Simulation summary

formula & space group & system & theory & remark & result \\
\hline
Al$_{4}$MgCa & F$\bar{4}$3m, #216 & neutral Mg antisite on the Al site, 48 atoms/cell & LDA & - & mean density of states in a window of roughly ±0.4 eV centred on E$_{F}$ 0.524 states/eV per atom \\
CuPt$_{8}$Y$_{3}$ & Cm, #8 & neutral Cu antisite on the Pt site (site 1 of 4), 36-atom supercell, referenced to the pure elements & r2SCAN & doubtful: it includes the strain energy of another functional's geometry & energy of formation 0.5 eV \\
NiSrGe$_{3}$ & I4mm, #107 & (100) slab, t$_{film}$ = 8.7 Å & rev-vdW-DF2 & doubtful: it includes the strain energy of another functional's geometry & surface energy 0.9 J/m² \\
ZrKRbCl$_{6}$ & I$\bar{4}$, #82 & - & PBEsol & - & isotropic aggregate V$_{S}$ 1.235 km/s; Debye temperature from elastic constants 134.8 K \\
silver aluminum telluride (AgAlTe$_{2}$) & I$\bar{4}$2d, #122 & substitutional Ti on the Al site, doped with 10% titanium & MGGAC & - & total spin moment m$_{s}$ of the cell 1.025 Bohr magnetons; largest atomic spin magnetic moment 0.979 Bohr magnetons \\
PdWP2 & P63/mmc & (11-20) surface, 8.5 Å film & HSE06 & - & work function 4.8 eV \\
neptunium (Np) & P4/nmm, #129 & (100) slab, t$_{film}$ = 6.8 Å & HSE06 & - & mean density of states in a window of roughly ±0.2 eV centred on E$_{F}$ 1.437 states/eV per atom \\
TiNb2WCo2 & I4mm & - & r2SCAN & - & mean density of states in a window of roughly ±0.4 eV centred on E$_{F}$ 1.041 states/eV per atom \\